Calculated properties

Calculations on an ordered monolayer of the thiol C10H5F17S (R-SH → RS* + ½ H2, R = 1H,1H,2H,2H-perfluorodecyl) on bare Cu(100) (2.25 molecules per nm², 1 per cell) with BEEF-vdW on rev-vdW-DF2 geometries (remark: not checked against measurements) yield a work function of the uncoated surface of 4.73 eV.